Computed values

Q: What does DFT-PBEsol give for NbO<sub>4</sub>V in F222 (remark: doubtful: it includes the strain energy of another functional's geometry)?
A: The mixing energy relative to NbO<sub>2</sub> and VO<sub>2</sub> in the I41/amd structure is -22.52 meV per atom.

Q: What does SevenNet-l3i5 (machine-learned potential) give for NbO<sub>8</sub>V<sub>3</sub> in C222 (remark: doubtful: the cell and its end members may not have kept one structure)?
A: The mixing energy relative to NbO<sub>2</sub> and VO<sub>2</sub> in the I41/amd structure is -86.03 meV per atom.